First-principles data

We ran DFT (PBEsol) on trigonal Zn₃CdMg₂S₆ (P3m1) and found that its calculated band-gap energy is 1.7 eV.
When Pb2ZrTiO6 (Pmm2) is calculated with PET-MAD-S 1.6 (machine-learned potential), the mean atomic volume is 14 Å3/atom.